r²SCAN shifted to the HSE06 gap gives Li2TcF6 (#162) a direct absorption onset at α = 1 μm⁻¹ of 4.54 eV, a calculated absorption onset energy minus bandgap of 0.05 eV, a direct absorption onset at α = 10 μm⁻¹ of 7.20 eV, an absorption coefficient at 589 nm from direct transitions of 0.00 per μm and a limiting efficiency of a 0.5-micrometre-thick solar cell based on the direct absorption spectrum of 0.0 %.
r²SCAN+rVV10 shifted to the HSE06 gap gives K2Li2TiSe4 (#121) a direct absorption onset at α = 1 μm⁻¹ of 3.42 eV, a calculated absorption onset energy minus bandgap of 0.19 eV, a direct absorption onset at α = 10 μm⁻¹ of 3.55 eV, an absorption coefficient at 589 nm from direct transitions of 0.00 per μm and a limiting efficiency of a 0.5-micrometre-thick solar cell based on the direct absorption spectrum of 1.5 %.